Computed values

When GaGe$_2$SbTe$_5$ (space group P3m1) (P3m1-type order, 20% pairs of dissimilar atoms) is calculated with rVV10, the unit-cell parameter a is 4.272 Å, the cell length c is 17.07 Å, the crystallographic density D$_x$ is 6.001 g/cc and the average nearest-neighbor distance ⟨d$_{NN}$⟩ is 2.965 Å.